{"formula": "C20H14N2S6", "sg": "P2_1/c, No. 14", "xc": "r2SCAN+D3(BJ)", "shortest H nearest-neighbour distance [angstrom]": 1.082, "longest H–neighbour distance in the first coordination sphere [angstrom]": 1.089}
{"formula": "C4HN5", "sg": "P21/c", "xc": "r2SCAN+D3(BJ)", "shortest H nearest-neighbour distance [angstrom]": 1.023, "longest H–neighbour distance in the first coordination sphere [angstrom]": 1.023}
{"formula": "C8H18N2Te4", "sg": "C2/m, No. 12", "xc": "r2SCAN+D3(BJ)", "shortest H nearest-neighbour distance [angstrom]": 1.056, "longest H–neighbour distance in the first coordination sphere [angstrom]": 1.096}
{"formula": "C4H4N8", "sg": "P21/c", "xc": "HSE06+D3", "shortest H nearest-neighbour distance [angstrom]": 1.074, "longest H–neighbour distance in the first coordination sphere [angstrom]": 1.077}
{"formula": "C4H9NO4Se", "sg": "Pc, No. 7", "xc": "r2SCAN+D3(BJ)", "shortest H nearest-neighbour distance [angstrom]": 1.024, "longest H–neighbour distance in the first coordination sphere [angstrom]": 1.092}
{"formula": "C2H5Cl", "sg": "P2_1/c, No. 14", "xc": "r2SCAN+D3(BJ)", "shortest H nearest-neighbour distance [angstrom]": 1.086, "longest H–neighbour distance in the first coordination sphere [angstrom]": 1.092}
{"formula": "C12H6N2O2S", "sg": "P21/c", "xc": "HSE06+D3", "shortest H nearest-neighbour distance [angstrom]": 1.079, "longest H–neighbour distance in the first coordination sphere [angstrom]": 1.083}
{"formula": "C8H6Te2", "sg": "P2_1/c, No. 14", "xc": "HSE06+D3", "shortest H nearest-neighbour distance [angstrom]": 1.080, "longest H–neighbour distance in the first coordination sphere [angstrom]": 1.087}
{"formula": "C5H13O3P", "sg": "P2_1/c, No. 14", "xc": "r2SCAN+D3(BJ)", "shortest H nearest-neighbour distance [angstrom]": 1.012, "longest H–neighbour distance in the first coordination sphere [angstrom]": 1.094}
{"formula": "C6H4BBrO2", "sg": "C2/c, No. 15", "xc": "HSE06+D3", "shortest H nearest-neighbour distance [angstrom]": 1.081, "longest H–neighbour distance in the first coordination sphere [angstrom]": 1.082}
{"formula": "C3H9ClSn", "sg": "P2_1/m, No. 11", "xc": "HSE06+D3", "shortest H nearest-neighbour distance [angstrom]": 1.088, "longest H–neighbour distance in the first coordination sphere [angstrom]": 1.089}
{"formula": "C26H16O2", "sg": "P21/c", "xc": "HSE06+D3", "shortest H nearest-neighbour distance [angstrom]": 1.077, "longest H–neighbour distance in the first coordination sphere [angstrom]": 1.084}
{"formula": "C8H4As2", "sg": "P2_1/c, No. 14", "xc": "HSE06+D3", "shortest H nearest-neighbour distance [angstrom]": 1.082, "longest H–neighbour distance in the first coordination sphere [angstrom]": 1.083}
{"formula": "C7H8N4Te", "sg": "P2_1, No. 4", "xc": "HSE06+D3", "shortest H nearest-neighbour distance [angstrom]": 1.025, "longest H–neighbour distance in the first coordination sphere [angstrom]": 1.091}
{"formula": "CsHTe", "sg": "P21/m", "xc": "GGA-PBEsol", "shortest H nearest-neighbour distance [angstrom]": 1.684, "longest H–neighbour distance in the first coordination sphere [angstrom]": 1.684}
{"formula": "KH2PO3S", "sg": "Cm, No. 8", "xc": "GGA-PBEsol", "remark": "doubtful", "shortest H nearest-neighbour distance [angstrom]": 1.061, "longest H–neighbour distance in the first coordination sphere [angstrom]": 1.061}